Q: What does BEEF-vdW on rev-vdW-DF2 geometries give for an ordered monolayer of the thiol C12H26S (R-SH → RS* + ½ H2, R = dodecyl) on pristine Re(0001) (1-molecule cell, 5.08 molecules/nm²) (remark: not checked against measurements)?
A: The monolayer formation energy per molecule from the uncoated substrate and the vapor (negative values favorable) is -2.23 eV and the work function of the surface without the monolayer is 5.23 eV.

Task: estimate the LAK on r²SCAN geometries result for a Ga atom (bonded to 4 O; 3.14 Å from the defect) at an O vacancy (charge +2; the missing O was bonded to 1 In, 2 Ga and 1 Zn; nearest metals In at 2.3 Å, Zn at 2.4 Å, Ga at 2.6 Å, Ga at 2.7 Å and Ga at 3.1 Å) in amorphous In-Ga-Zn oxide (In:Ga:Zn = 3:2:1) (remark: such values missed their lab check; a learned potential made the glass).
Answer: ⁷¹Ga QCC (C_Q) 24.0 MHz

Task: estimate the DD-PBE0 on HSE06 geometries result for the Hg_{Si} defect in zinc-blende SiGe (F-43m) (an ordered alloy, charge -1, spin 1/2, about Cs symmetry, nucleus: Ge with 4 Si at 2.39 to 2.40 Å, 3.82 Å from the atom with the most spin) (remark: sensitive to the k-mesh; the isotropic part lacks core polarization).
Answer: isotropic hyperfine coupling A_iso of the ⁷³Ge nucleus -6.15 MHz and uniaxial part (A∥ − A_iso)/2 of the Ge-73 hyperfine tensor -1.76 MHz

Task: estimate the ωB97M-V//ωB97X-D3(BJ) result for the gas-phase dissociation InCl2(iPr-amd)⁺ → InCl(iPr-amd) + Cl⁺ (iPr-amd: N,N'-diisopropylacetamidinato) (remark: not checked against measurements).
Answer: reaction energy for dissociation at 0 K 9.22 eV